Crystal; Space group; Case; Theory; Remark; Principal value of A(²⁵Mg) with the lowest magnitude [MHz]; ²⁵Mg principal hyperfine coupling constant of intermediate magnitude [MHz]; Largest-magnitude ²⁵Mg A-tensor eigenvalue [MHz]
magnesium oxide; -; Cr on the Mg site, charge +1, spin 3/2, about Oh symmetry, nucleus: Mg with 6 O at 2.08 to 2.12 Å, 2.99 Å from the atom with the most spin, mean of 12 alike; HSE06; the isotropic part lacks core polarization; -0.16; -0.16; -0.69
polar orthorhombic hafnium oxide; Pca2₁, #29; N on the O site neighboring Mg on the Hf site, charge +2, spin 1/2, on the O site with 3 Hf at a mean 2.10 Å, about C1 symmetry, nucleus: Mg with 6 O at 1.93 to 2.36 Å and 1 N at 2.29 Å, part of the defect, 2.29 Å from the atom with the most spin; HSE06; "the electron may be partly the host's own; the isotropic part lacks core polarization"; 1.95; 2.02; 2.53
corundum (alumina); -; Zr on the Al site neighboring Mg on the Al site, charge -1, spin 1/2, about C1 symmetry, nucleus: Mg with 6 O at 1.92 to 2.13 Å, part of the defect, 2.83 Å from the atom with the most spin; HSE06; the isotropic part lacks core polarization; -0.25; 0.37; 0.41